DFT results

| Compound | Symmetry | Theory | Remark | ΔHf [eV/atom] |
|---|---|---|---|---|
| orthorhombic Hf3SeS | Cmcm | PET-OMat-S (machine-learned potential) | - | -0.99 |
| trigonal Al8YSr3 | P3m1 | PET-OMat-S (machine-learned potential) | - | -0.31 |
| tetragonal Nb8TeS3 | I4mm | r2SCAN+rVV10+SOC | - | -0.70 |
| AlB4As5 | R3m | TM | - | 0.04 |
| rhombohedral NbW4Ta2 | R-3m | optB86b-vdW | doubtful: it includes the strain energy of another functional's geometry | -0.07 |
| BaSrY4O8 | F-43m | DFT (r2SCAN) | - | -3.59 |
| orthorhombic Cs4Br3I | Cmmm | BEEF-vdW | - | -1.95 |
| orthorhombic Ta4NbHf3Ge4 | Amm2 | DFT (r2SCAN) | - | -0.58 |
| trigonal Sn2S2SeTe | P3m1 | DFT (LDA) | - | -0.32 |
| monoclinic Ca3SrBaTe5 | Cm | hybrid DFT (HSE06) | doubtful: it includes the strain energy of another functional's geometry | -1.88 |
| cubic ZnLa2Ge | Fm-3m | mBEEF | - | -0.55 |
| CuInGeTe3Se | P1 | DFT-PBEsol | - | -0.17 |
| rhombohedral Al3In4PAs6 | R3m | r2SCAN+D3(BJ) | - | -0.44 |
| Au2CaGeSe2Te2 | C2 | DFT-PBEsol | doubtful: the cells may differ in a second way, such as a distortion that only some of them made, so their differences needn't come from the stated change | -0.44 |
| trigonal Sn2HfS3Se3 | P3m1 | HSE06+D3(BJ) | doubtful: it includes the strain energy of another functional's geometry | -0.91 |
| triclinic Cd3ZnAs4P4 | P1 | r2SCAN+rVV10 | - | -0.13 |
| monoclinic Pb6Se3S2 | C2/m | hybrid DFT (HSE06) | - | -0.43 |
| tetragonal ZnRhCuTa | I-4m2 | r2SCAN+rVV10 | - | -0.22 |
| rhombohedral PtPdCl6 | R-3 | hybrid DFT (HSE06) | - | -0.36 |
| orthorhombic PtRh3Mo4 | Fmm2 | SevenNet-l3i5 (machine-learned potential) | - | -0.26 |
| A15 PtMo3 | Pm-3n | r2SCAN+rVV10 | doubtful: it includes the strain energy of another functional's geometry | -0.10 |
| monoclinic Cd2Zn2OTe3 | C2 | hybrid DFT (HSE06) | - | -0.67 |
| tetragonal PbAg2BeSe4 | I-4 | PET-OMat-S (machine-learned potential) | - | -0.30 |
| monoclinic Zn2SSe | Cm | optB86b-vdW | doubtful: it includes the strain energy of another functional's geometry | -0.78 |
| tetragonal ZnCa3N2O | P4/mmm | vdW-DF2 | - | -1.80 |
| tetragonal RuHfTi4 | P4/mmm | TM | - | -0.21 |
| trigonal Ga2ZnPd2Y | P-3m1 | r2SCAN-L | - | -0.66 |
| TaRuCu4 | F-43m | DFT (r2SCAN) | - | -0.03 |
| trigonal Al2GaN3 | P31m | DFT (r2SCAN) | - | -1.30 |
| cubic Zn3Hf | Pm-3m | DFT (LDA) | doubtful: it includes the strain energy of another functional's geometry | -0.19 |
| hexagonal SnInAg | P63mc | DFT (LDA) | - | 0.05 |
| SrPt2ZnMg | I-4m2 | r2SCAN+SOC | - | -0.77 |